Simulation summary

formula & space group & system & observed & functional & result \\
\hline
Cu2SiSe3 & Cmc21 & no spin & Cu2SiSe3 (β, monoclinic, Cc): density = 5.237 g/cm³ (X-ray density) & r²SCAN & calculated density 5.24 g cm⁻³; atomisation energy per atom 3.69 eV per atom \\
brannerite-type ZnV$_2$O$_6$ & - & - & ZnV2O6 (C2): density = 4350 kg/m³ & r²SCAN & calculated density 4.36 g cm⁻³; ΔE vs. competing phases 4 meV per atom; atomisation energy per atom 5.43 eV per atom \\
YbAl$_2$S$_4$ & Cccm & - & - & r²SCAN & calculated density 3.90 g cm⁻³; ΔE vs. competing phases 1 meV per atom; atomisation energy per atom 4.59 eV per atom \\
K$_3$SbS$_3$ & R3m & - & - & r²SCAN & calculated density 2.60 g cm⁻³; ΔE vs. competing phases 65 meV per atom; atomisation energy per atom 3.10 eV per atom \\
scheelite LuPO$_4$ & - & - & LuPO4 (I41/amd): density = 6.53 g/cm³ & r²SCAN & calculated density 7.18 g cm⁻³; ΔE vs. competing phases 78 meV per atom; atomisation energy per atom 6.36 eV per atom \\
PbMo2O6 & P4/mmm & - & - & PBEsol & calculated density 7.02 g cm⁻³; density of states at the Fermi level 0.27 per eV per atom \\
Cs2Sr2W3O12 & P213 & - & - & r²SCAN & calculated density 4.60 g cm⁻³; ΔE vs. competing phases 51 meV per atom; atomisation energy per atom 5.96 eV per atom \\
NaTh$_2$As$_3$ & Immm & - & - & r2SCAN+rVV10 & calculated density 7.14 g cm⁻³; ΔE vs. competing phases 31 meV per atom; atomisation energy per atom 5.15 eV per atom \\